AuYTe<sub>2</sub> [P-3m1, #164], lattice parameters set to YAgTe<sub>2</sub> values
functional: r2SCAN
nearest-neighbor distance averaged over all atoms: 3.048 Å
average nearest-neighbor distance at the 6-coordinate Au site: 3.027 Å

Pt5SSe4Te5 [P3m1], +1% biaxial strain in the (0001) plane, other dimensions held
functional: r2SCAN+D3(BJ)
nearest-neighbor distance averaged over all atoms: 2.609 Å
shortest Se–X distance (X in the first shell): 2.559 Å
longest Se bond length in the first coordination shell: 2.593 Å